{"formula": "B1 Er4 Se3", "sg": "No. 65", "xc": "r²SCAN", "remark": "4f moments left out", "net moment [μB/atom]": 0.0}
{"formula": "Br3 Ir1 Te6", "sg": "No. 167", "xc": "strained cells' levels (r2SCAN, without spin-orbit coupling)", "holes' deformation potential [eV]": 2.5}
{"formula": "Ho2Mn2C3", "sg": "C2/m", "xc": "r2SCAN+DMFT at 600 K with a fixed double counting", "resistivity's change with a tenth of the assumed scattering rate [%]": 76}
{"formula": "Se2 Sn1 Y3", "sg": "No. 15", "case": "element: Sn", "xc": "r2SCAN, calibrated", "isomer shift of ¹¹⁹Sn [mm/s]": 1.87}